Simulation summary

HSE06 on r²SCAN geometries gives an H atom (neighbours Ga at 1.56 Å (which has 4 O); nearest O at 2.82 and 2.83 Å) at an O vacancy holding one H (charge 0; as H on metal; the missing O was bonded to 2 Ga and 1 Zn; nearest metals Ga at 1.9 Å, Zn at 2.5 Å, Ga at 2.9 Å, Ga at 3.0 Å and In at 3.6 Å) in amorphous InGaZnO4 (remark: a learned potential made the glass; this form is never the stable one in HSE06) a net s spin on the atom (in its PAW sphere) of 0.001 electrons.